DFT results

Crystal, Space group, System, measured, Theory, Result
cesium iron oxide Cs₃Fe₂O₄, #63, -, -, PBE+U, length of lattice vector a 6.611 Å; lattice constant b 10.62 Å; c-axis length 11.48 Å
CdI2-type nickel(IV) oxide, -, "(0001) biaxial strain, ε = +1%", -, PBE+D3(BJ), length of lattice vector a 2.846 Å; c-axis length 4.347 Å; density 4.938 g/cm^3; mean nearest-neighbour (NN) spacing 1.889 Å; minimum first-shell distance around Ni 1.889 Å; longest Ni bond length in the first coordination shell 1.889 Å
hafnium tungsten nitride HfWN₂, #156, -, -, GGA-PBEsol, length of lattice vector a 3.136 Å; c-axis length 6.061 Å; density 12.56 g/cm^3; mean nearest-neighbour (NN) spacing 1.994 Å
Ga₃N₂As, #156, "(0001) biaxial strain, ε = -0.5%", -, r²SCAN, length of lattice vector a 3.422 Å; c-axis length 8.673 Å; density 5.894 g/cm^3; mean nearest-neighbour (NN) spacing 2.028 Å; minimum first-shell distance around N 1.945 Å; longest N bond length in the first coordination shell 2.056 Å
Sn6PAs3, R-3m, -, -, GGA-PBEsol, length of lattice vector a 9.346 Å; c-axis length 11.66 Å; density 5.469 g/cm^3; mean nearest-neighbour (NN) spacing 2.831 Å
bismuth iron oxide BiFe₃O₆, #63, -, -, PBE+U, length of lattice vector a 7.890 Å; lattice constant b 12.75 Å; c-axis length 5.513 Å
tetragonal germanium disulphide, #122, "(110) biaxial strain, ε = -1.5%", "unstrained GeS2 (II, I-42d): a = 5.48, c = 9.14 Å; unstrained GeS2 (orthorhombic, Fdd2): density 3.01 g/cm³ (298 K)", GGA-PBEsol, length of lattice vector a 5.574 Å; c-axis length 8.902 Å; density 3.286 g/cm^3; mean nearest-neighbour (NN) spacing 2.233 Å; minimum first-shell distance around S 2.233 Å; longest S bond length in the first coordination shell 2.235 Å
barium calcium tin oxide BaCaSn₂O₆, #123, -, -, GGA-PBEsol, length of lattice vector a 4.071 Å; c-axis length 8.133 Å; density 6.293 g/cm^3; mean nearest-neighbour (NN) spacing 2.190 Å